DFT results

DFT (r2SCAN) predicts that an In atom (bonded to 6 O at 2.13 to 2.24 Å) in amorphous 4:1:1 indium-gallium-zinc oxide (defect-free, quenched sample 6) (remark: such values missed their lab check, which had only other elements; a learned potential made the glass) has a quadrupole coupling C_Q of ¹¹⁵In of 168 MHz and a field-gradient asymmetry η of 0.42. LAK on r²SCAN geometries predicts that an In atom (bonded to 6 O; to 5 O without the defect; 3.69 Å from the defect) at an O vacancy holding two H (charge 0; as two H on metals; the missing O was bonded to 1 In and 2 Ga; nearest metals Ga at 2.0 Å, Ga at 2.2 Å, In at 2.3 Å, Ga at 2.8 Å and Ga at 3.5 Å) in amorphous In-Ga oxide (In:Ga = 1:2) (remark: such values missed their lab check, which had only other elements; a learned potential made the glass) has a quadrupole coupling C_Q of ¹¹⁵In of 283 MHz.